Calculated properties

[PBEsol] amorphous VSi2, melt-quenched (remark: not fully relaxed; a learned potential made the glass): minimum V–V interatomic distance = 2.40 Å, minimum V–Si interatomic distance = 2.28 Å, minimum Si–Si interatomic distance = 2.30 Å